DFT results

tetragonal silver lanthanum molybdate (space group I-4, No. 82) (-1.5% biaxial strain in the (001) plane) was studied in r2SCAN, where its a equals 5.291 Å, its length of lattice vector c equals 11.77 Å, its volumetric mass density equals 5.712 g/cm³, its mean nearest-neighbour (NN) spacing equals 1.899 Å, its shortest O–X distance (X in the first shell) equals 1.775 Å and its maximum first-shell O–neighbour separation r_max equals 1.775 Å.

LaCoO3 (space group Imma) was studied in PBEsol, where its volumetric mass density equals 7.559 g/cm³, its mean nearest-neighbour (NN) spacing equals 2.005 Å, its a equals 5.299 Å, its cell parameter along the b axis equals 7.514 Å, its length of lattice vector c equals 5.425 Å and its mean bond length between the Co site and its 6 nearest neighbours equals 1.916 Å. Experimentally, LaCoO3 (R-3c) has a density of 7280 kg/m³ (298 K, from lattice constants).

monoclinic NbTa3AsP3 (space group Cm, No. 8) was studied in PET-OMat-S (machine-learned potential), where its S-wave velocity of the polycrystalline material equals 3.242 km s⁻¹ and its θD from elastic constants equals 422.8 K.

Within MACE-MPA-0 (machine-learned potential), monoclinic VCu2LiS3Se (space group Cm, No. 8) is found to have an average volume per atom of 22.6 Å3/atom.